compound & space group & method & result \\
\hline
Ra₂Cu₂NpSe₅ & C2/m, monoclinic & r2SCAN+rVV10 & volume 26.9 Å³ per atom \\
Mg₂RuIrSn₄ & Amm2, orthorhombic & r2SCAN meta-GGA & mean Bader charge (Mg) 1.57 e; mean Bader charge (Ru) -1.45 e; mean Bader charge (Ir) -1.95 e; mean Bader charge (Sn) 0.07 e \\
Bi2Cu3O8 & P21/c & r2SCAN+U & states at the Fermi level per eV per atom of its element (Bi 6s) 0.33; states at the Fermi level per eV per atom of its element (Bi 6p) 0.058; states at the Fermi level per eV per atom of its element (Cu 3d) 0.19; states at the Fermi level per eV per atom of its element (O 2p) 0.36 \\
barium chloroiodide & Pnma, orthorhombic & r2SCAN+rVV10 & mean Bader basin volume (Ba) 26.7 Å³; mean Bader basin volume (I) 46.3 Å³; mean Bader basin volume (Cl) 29.9 Å³ \\
Zr2TeSe2 & C2/c & r2SCAN meta-GGA & interband ε2 (3 eV) 11; interband ε2 (5 eV) 7.3 \\
ScMo₂Al₄ & I4/mmm, tetragonal & r2SCAN meta-GGA & bulk modulus 146 GPa \\
Y₄AgIn & P4/mmm, tetragonal & r2SCAN meta-GGA & formation energy -0.31 eV per atom \\
Na₃Li₂UO₆ & C2/m, monoclinic & r2SCAN meta-GGA & nearest neighbours (U–O) 2.04 Å; nearest neighbours (Li–O) 2.17 Å; nearest neighbours (Na–O) 2.34 Å \\
tetragonal CsPb₂Br₅ & I4/mcm, tetragonal & r2SCAN+rVV10 shifted to the HSE06 gap & refractive index at 589 nm (across c) 2.29; refractive index at 589 nm (along c) 2.19 \\
PtZnAl₄ & I4₁/amd, tetragonal & r2SCAN meta-GGA & unscreened plasma energy of free electrons 6.91 eV; least unscreened plasma energy over polarisations 6.83 eV; lowest plasmon 16.36 eV; plasmonic quality −ε1/ε2 at 633 nm 0.30; sunlight absorbed by an opaque piece 32 %; daylight through a 10 nm film 45 % \\
Cs2VCl5F & I4mm & r2SCAN+U+rVV10 & mean Bader basin volume (Cs) 35.9 Å³; mean Bader basin volume (V) 7.9 Å³; mean Bader basin volume (Cl) 30.4 Å³; mean Bader basin volume (F) 17.5 Å³ \\
Fe2Ni5 & C2/c & r2SCAN meta-GGA & plasma frequency 5.60 eV; rms Fermi velocity 3.83 ×10⁵ m/s; resistivity times mean free path 11.2 ×10⁻¹⁶ Ω m²; lowest plasma frequency 5.25 eV; highest plasma frequency 5.80 eV; resistivity times mean free path along best axis 10.4 ×10⁻¹⁶ Ω m² \\